Simulation summary

Compound, System, Functional, Remark, Conduction band minimum below the vacuum level [eV]
GeSb2Se2Te2, "sheet, -2% uniaxial strain in its plane, at right angles to a shortest lattice vector", DFT (LDA), doubtful, 4.12
PbSnO₂, 2D sheet, DFT-PBE, -, 2.18
HfSnSeS₃, "2D sheet, -1.6% in-plane uniaxial strain perpendicular to the shortest lattice vector", revPBE, -, 6.00
stannic selenide, "2D sheet, ΔL/L0 = +2.4% along the in-plane direction orthogonal to a shortest lattice vector, other dimensions clamped", HSE06@PBE, -, 5.22
GeCrTe₃, 2D sheet, DFT-PBE, -, 4.61
indium monobromide, 2D sheet, PW91, -, 2.57
gallium(III) iodide, "2D sheet, fixed InI₃ cell", HSE06+D3(BJ), -, 4.79
Sb₂AsPO₈, 2D sheet, HSE06@PBE, doubtful, 2.37
MoSSe, "2D sheet, +1% in-plane biaxial strain", DFT-PBEsol, -, 4.14
GeSSe, "2D sheet, +1.6% in-plane biaxial strain", DFT-PBE, doubtful, 5.75
indium(II) sulfide, "2D sheet, +1.5% in-plane uniaxial strain perpendicular to the shortest lattice vector", HSE06@PBE, -, 4.52
InTe, sheet, DFT-PBEsol, -, 3.79
CaCdCl4, "sheet, +1.5% uniaxial strain in its plane, at right angles to a shortest lattice vector", DFT-HSE06, -, 3.52
GeBiSbS₄, 2D sheet, DFT (LDA), doubtful, 5.89
SnHgSeTe, 2D sheet, DFT-PBE, doubtful, 3.78
tungsten(IV) telluride, 2D sheet, PBE0@PBE, -, 2.83
germanium(II) selenide, "2D sheet, +1.5% in-plane biaxial strain", PBEsol+SOC, -, 3.54
indium(II) selenide, "2D sheet, +0.75% in-plane biaxial strain", DFT-PBE, -, 4.67
Bi2Te2Se, "sheet, +1% biaxial strain in its plane", r2SCAN+D3(BJ), -, 4.64
Hf₃S₅Se, "2D sheet, +1.5% in-plane biaxial strain", DFT-HSE06, -, 4.77
Ga₂SeS, "2D sheet, uniaxial strain εxx = +2%, x ∥ shortest lattice vector", DFT-HSE06, doubtful, 3.65
HfZrS₂Se₂, "2D sheet, -1.5% in-plane biaxial strain", DFT-PBE, -, 5.23
CrSBr, "sheet, +2.4% uniaxial strain in its plane, at right angles to a shortest lattice vector", DFT-r2SCAN, -, 5.71
CoC₂N₂S₂, 2D sheet, DFT-PBE, -, 4.78
HfZrSnSe₆, "2D sheet, +4.5% in-plane biaxial strain", rSCAN, -, 5.55
tin(II) sulfate, "2D sheet, -0.5% in-plane biaxial strain", DFT-PBEsol, -, 3.64
Bi₃AsSeSTe₄, 2D sheet, DFT (LDA), doubtful, 4.63
MoSeTe, 2D sheet, DFT-r2SCAN, doubtful, 3.57
moly disulfide, "2D sheet, +0.8% in-plane uniaxial strain perpendicular to the shortest lattice vector", DFT-PBE, -, 4.35
W2Mo2S5Se3, sheet, DFT-PBE, doubtful, 3.82
NiClI, "2D sheet, -1.2% in-plane biaxial strain", DFT-PBE, doubtful, 4.37
AsI3, sheet, DFT-PBE, -, 4.05